Q: What does B3LYP-D4/C-PCM with no outer waters give for [VO(C₂H₆O₇P₂)(H₂O)₃] in water (distorted octahedral, doublet, ligand bound by 2 phosphoryl O, protonated at alcohol O and phosphoryl O ×2; ligand, in any protonation state: 1-hydroxyethane-1,1-diphosphonate)?
A: The highest harmonic vibrational frequency is 3808 cm⁻¹.

Task: estimate the PBE0-D3(BJ)/SMD//B3LYP-D4 result for the aqueous cleavage of the Ge-O bond of GeH2(GeH3)-OH (a cluster model of germanium) by OH⁻ (3 further explicit waters, etchant at 1 mol/L, associative path) (remark: this method missed its lab check).
Answer: Gibbs energy of activation at 25 °C taken as the largest increase from the reactants or any preceding minimum 42.7 kJ/mol and log10 of the per-bond transition state theory rate in s⁻¹ at 25 °C in 1 M etchant 5.3

Q: What does HSE06 ΔSCF on r2SCAN+rVV10 geometries give for a surface O atom (bonded to 2 Zn, and to Ti of the adsorbate; 1.6 Å below the adsorbate-free surface's top heavy atom) beside reacted TiCl4 (split into Cl3Ti (on F, O and Zn) and Cl (on Zn)) on fluorinated wurtzite-phase ZnO(101̄0) carrying 11.9 F/nm² (adsorbate coverage of 0.75 per nm²) (remark: its lab check passed, but had no case like this; the surface is metastable, as it has a lower form; other products may be lower)?
A: The O 1s core-level binding energy (CLBE, from the surface's pre-adsorption vacuum level, aligned to one measured peak) is 538.00 eV and the oxygen 1s core-electron binding energy shift (ΔCEBE) from the same level in the substrate is 0.75 eV.

Task: estimate the rev-vdW-DF2 result for a ZrSe₂-supported SnSSe layer (S-Sn-Se bottom to top) under the AbC AbC → AbC BcA sliding transition (bottom-up stacking notation, uppercase anions, strained into a commensurate 1×1 cell) (remark: not checked against measurements; rough, as the gap is nearly or fully closed).
Answer: change in the electrostatic potential discontinuity, top-side minus bottom-side vacuum -6.1 mV and switchable 2D polarisation (half the magnitude of the change in vertical dipole per unit area) 0.027 pC/m

Task: estimate the r2SCAN+rVV10 result for the reaction Fe(CH3)* + F* + CH4(g) → Fe(CH3)2* + HF(g) at a top Fe atom (originally bonded to 5 F) on FeF₃(011̄2) at its fivefold site (surface area of 1.33 nm² per cell) (remark: not checked against measurements; a state may be metastable; its electronic state is in doubt).
Answer: ΔE_uptake of the ligand 2.07 eV

Task: estimate the r2SCAN-D4//ωB97X-D3(BJ) result for an intermediate of the gas-phase abstraction WO2Cl2 + GeH3 → WO2Cl + GeH3Cl (doublet, with both the old and the new bonds, off the path) (remark: not checked against measurements; strong spin-orbit coupling is left out).
Answer: enthalpy at 298 K with respect to the infinitely separated reactants -1.1 kJ/mol

Task: estimate the PBE0-D3(BJ) on r2SCAN+rVV10 geometries result for the reaction B-N + HBr → B-Br + H-N of one molecule with one B-N bond in amorphous sp²-bonded BN (at one 1.45 Å bond picked for a low transition state, with the attacked B bonded to 3 N, and the leaving N to 3 B at angles of 112° and 115° to the bond) (remark: the glass is a bond-switching model; the molecule splits at another bond first; the attacked bond doesn't fully break).
Answer: calculated Γ-point electronic gap of the cell in the reaction's final state 4.02 eV

Q: What does ωB97X-D3(BJ) give for the pre-reaction complex of the gas-phase protonolysis AlH(CH₃)₂ + CH₃CH(CH₃)OH → AlH(CH₃CH(CH₃)O)(CH₃) + CH₄ (in the singlet electronic state)?
A: The entropy relative to the separated reactants at 298 K and 1 bar is -175.1 J/(mol K) and the q_Hirshfeld (first reactant fragment) is -0.30 e.